DFT results

r²SCAN+D3(BJ) gives monoclinic Ag<sub>5</sub>Al<sub>7</sub> [Pm] a density of electronic states g(E) within roughly 0.4 eV on either side of the Fermi level of 0.304 states/eV per atom.
rev-vdW-DF2 gives tetragonal cesium superoxide a theoretical VBM–CBM gap of 0.0 eV.
r2SCAN gives the (101) facet of tetragonal MnRu<sub>4</sub>V<sub>5</sub> [P4/mmm] (film thickness 11.5 Å) a density of electronic states g(E) within roughly 0.2 eV on either side of the Fermi level of 0.777 states/eV per atom.
PBEsol predicts that tetragonal As<sub>3</sub>Pd<sub>4</sub>Sr<sub>2</sub> [I-4m2] (remark: doubtful) has a density of electronic states g(E) within roughly 0.2 eV on either side of the Fermi level of 0.511 states/eV per atom.
PET-OMat-S (machine-learned potential) gives trigonal Cl<sub>6</sub>GeTlV [P312] a bulk elastic modulus of 17 GPa.
HSE06 predicts that the (010) facet of orthorhombic strontium orthogermanate (Sr<sub>2</sub>GeO<sub>4</sub>) [Fddd] (film thickness 10.4 Å) has a theoretical VBM–CBM gap of 4.2 eV.
PET-OMat-S (machine-learned potential) predicts that La substituting for Zr (8-fold site) in Zr3GeO8 [I-42m] (1 in 12) has a substitution energy E<sub>sub</sub> of 2.0 eV.
r2SCAN predicts that tetragonal GeMo<sub>4</sub>Si<sub>2</sub>V [I4/mcm] has a theoretical VBM–CBM gap of 0.0 eV.
PBEsol gives the (10-10) facet of hexagonal Cd<sub>3</sub>S<sub>2</sub>Se [P6<sub>3</sub>mc] (film thickness 7.3 Å) an E<sub>vac</sub> − E<sub>CBM</sub> of 4.4 eV.
PBEsol+U gives triclinic Ag<sub>3</sub>CuNb<sub>4</sub>O<sub>12</sub> [P1] (remark: doubtful: it includes the strain energy of another functional's geometry) an energy relative to the composition-weighted average of CuNbO<sub>3</sub> and AgNbO<sub>3</sub> in their P21/c forms of 10.62 meV per atom.
PBEsol predicts that Mo<sub>V</sub> in tetragonal CN<sub>2</sub>Ti<sub>2</sub>V [I4/mmm] (on 1 of 5 sublattice sites) has a density of electronic states g(E) within roughly 0.4 eV on either side of the Fermi level of 0.426 states/eV per atom.
SevenNet-l3i5 (machine-learned potential) gives the (110) facet of tetragonal GaTi<sub>3</sub>Zn<sub>2</sub> [P4/mmm] (film thickness 5.9 Å) a surface formation energy of 1.4 J/m².
r²SCAN+rVV10 gives V<sub>Rb</sub><sup>0</sup> in tetragonal CrH<sub>5</sub>Rb<sub>2</sub> [P4/mmm] (32-atom simulation cell) (remark: not the ground state) a theoretical largest spacing between adjacent energy levels near the Fermi level of 1.461 eV and a theoretical occupied-unoccupied gap of 0.000 eV.
LDA predicts that the (010) facet of orthorhombic lithium tantalate (LiTaO<sub>3</sub>) [Cmcm] (film thickness 3.8 Å) has a vacuum work function of 5.7 eV.
PBEsol+D3(BJ) gives O<sub>N</sub> (1-fold site) in rhombohedral lithium azide (LiN<sub>3</sub>) [R-3m] (on 1 of 24 sublattice sites) a total spin moment m<sub>s</sub> of the cell of 1 μB.
r²SCAN+D3(BJ) predicts that Hf2VS2Se4 [Cm] has a mean atomic volume of 23 Å3/atom.
HSE12 predicts that Bi substituting for Pt (site 3 of 3) in VPt3Se5Te3 [P3m1] (1 in 9) has a total spin moment m<sub>s</sub> of the cell of 6.009 μB and a max. atomic spin moment m<sub>s</sub> of 1.972 μB.
MACE-MPA-0 (machine-learned potential) gives GdYPd6In [P3m1] a polycrystalline transverse sound velocity of 1.451 km/s and a Debye temperature (elastic) of 182.2 K.
r2SCAN gives the (110) facet of cubic SrTl [Pm-3m] (film thickness 17.0 Å) a surface formation energy of 0.6 J/m².
SOGGA gives Sb substituting for S (site 2 of 4) in Ag2ZnSiS4 [Pc] (1 in 16) a total spin moment m<sub>s</sub> of the cell of 0.999 μB and a max. atomic spin moment m<sub>s</sub> of 0.215 μB.
HSE06 gives the (100) facet of tetragonal AlInMg [P4/nmm] (film thickness 6.2 Å) (remark: doubtful) a density of electronic states g(E) within roughly 0.2 eV on either side of the Fermi level of 0.328 states/eV per atom.
PBEsol predicts that orthorhombic Ge<sub>8</sub>ScY<sub>3</sub> [C222] has a density of electronic states g(E) within roughly 0.4 eV on either side of the Fermi level of 0.374 states/eV per atom and an energy relative to the composition-weighted average of YGe<sub>2</sub> and ScGe<sub>2</sub> in their I41/amd forms of 11.77 meV per atom.
optB88-vdW gives Sn substituting for P in Ag3PSe4 [P-43n] (1 in 4) (remark: doubtful: it includes the strain energy of another functional's geometry) a substitution energy E<sub>sub</sub> of -0.5 eV.
r2SCAN gives a thin film exposing the (100) face of Ga<sub>2</sub>OSc<sub>4</sub> (film thickness ~8 Å, plane indexed on the ordered lattice, Y replacing the outermost Sc atoms) a vacuum work function of 3.1 eV.
r²SCAN+D3(BJ)-ATM gives the (010) facet of monoclinic HgK<sub>2</sub>Te<sub>2</sub> [C2/m] (film thickness 3.5 Å) an ionisation energy of 4.7 eV.
TASK gives Rb2HOCl [P21/m] an average electron effective mass of 0.49 m_e.
LDA predicts that the (110) facet of tetragonal AuNb<sub>5</sub>Pd<sub>4</sub> [P4/mmm] (film thickness 7.9 Å) has a vacuum work function of 4.2 eV.
r2SCAN gives the (001) facet of monoclinic sodium antimony disulfide (film thickness 8.5 Å) an E<sub>vac</sub> − E<sub>CBM</sub> of 3.9 eV.
HSE06 gives Ca substituting for Mg in KMgAgSe2 [C2/m] (1 in 6) a theoretical largest spacing between adjacent energy levels near the Fermi level of 2.802 eV and a theoretical occupied-unoccupied gap of 2.802 eV.
PBEsol gives rhombohedral Co<sub>2</sub>Ni<sub>5</sub>Pd [R3m] a formation energy of 0.1 eV per atom.
r2SCAN gives tetragonal GaNi<sub>2</sub>Pt [I-4m2] a unit-cell parameter a of 3.752 angstrom, a unit cell dimension c of 7.079 angstrom, a crystal density of 12.74 g/cc, a mean nearest-neighbour (NN) spacing of 2.579 angstrom and a closest atom–atom distance of 2.579 angstrom.
r2SCAN predicts that tetragonal AgInTiZn [P4mm] has a unit-cell parameter a of 2.997 angstrom, a unit cell dimension c of 7.716 angstrom, a crystal density of 8.050 g/cc, a mean nearest-neighbour (NN) spacing of 2.798 angstrom and a closest atom–atom distance of 2.729 angstrom.